Simulation summary

Li2Al2Ta2O9 (space group P-3c1) | r2SCAN | formation energy: -3.00 eV/atom